Calculated properties

Q: What does r2SCAN (VASP, on a learned potential's structure, mesh: 2) give for the Si²⁺–O–Si⁴⁺ migration pathway for S across bridge #15 (142° angle at O) at the model A Si(001)–SiO2 interface?
A: The hopping barrier is 0.9 eV.